Calculated properties

1. BaSrFe4O8 [Imm2]: r2SCAN+U ΔE_f -2.17 eV atom⁻¹
2. KAgIBr6 [P1]: r2SCAN+rVV10 VB1–VB2 splitting in the spin channel of the VBM 0.42 eV
3. LaPt2Zn [Pmmn]: DFT-r2SCAN average volume of lanthanum atoms by Bader partitioning 21.3 Å3, average volume of platinum atoms by Bader partitioning 24.0 Å3, average volume of zinc atoms by Bader partitioning 13.8 Å3
4. C2H3N3OS [P-1]: r2SCAN+rVV10 n(N 2p) per atom summed over filled states 3.7, mean energy of the filled nitrogen 2p states measured from the valence band edge -5.98 eV, n(S 3p) per atom summed over filled states 3.9, mean energy of the filled sulfur 3p states measured from the valence band edge -3.86 eV
5. LuSeI [Pmmn]: r2SCAN+rVV10 m_e*[100] 0.33 m₀, effective mass of electrons along the crystallographic b axis 1.2 m₀, electron effective mass along [001] 1.3 m₀
6. La2Mg7 [R-3m]: DFT-r2SCAN Fermi-level density of states 0.74 per eV per atom
7. Sc3PtGe3 [C2/m]: DFT-r2SCAN interband ε_2 at 3 eV 15, interband ε_2 at 5 eV 11
8. Ag2CoV2S6 [C2/m]: DFT-r2SCAN m(Co) 0.20 Bohr magnetons, m(V) 1.35 Bohr magnetons
9. Ba2PtTiO6 [Fm-3m]: DFT-r2SCAN bulk/shear modulus ratio 1.82, longitudinal speed of sound 6.29 km/s, transverse speed of sound 3.54 km/s, v_m 3.94 km/s, Debye temperature θ_D 500 K, κ_min 1.4 W m⁻¹ K⁻¹
10. BaCaMgIn [F-43m]: DFT-r2SCAN 5d-projected local density of states at the Fermi level per eV per barium atom 0.72, 3d-projected local density of states at the Fermi level per eV per calcium atom 0.55, 5s-projected local density of states at the Fermi level per eV per indium atom 0.029, 5p-projected local density of states at the Fermi level per eV per indium atom 1.09
11. ZrTa2AlC2 [P6_3/mmc]: DFT-r2SCAN average net Bader charge per Zr atom 1.86 e, average net Bader charge per Ta atom 1.13 e, average net Bader charge per Al atom -0.13 e, average net Bader charge per C atom -1.99 e
12. MgZnPbAs2 [P3m1]: DFT-r2SCAN average volume of magnesium atoms by Bader partitioning 6.6 Å3, average volume of zinc atoms by Bader partitioning 17.1 Å3, average volume of lead atoms by Bader partitioning 26.1 Å3, average volume of arsenic atoms by Bader partitioning 33.3 Å3